Computed values

[DFT (PBEsol)] Sb2SeTe2, sheet, +3.6% biaxial strain in its plane (remark: doubtful): E_vac − E_VBM = 5.16 eV
[r2SCAN meta-GGA] Mo2SSe3, 2D form (remark: doubtful): E_vac − E_VBM = 5.54 eV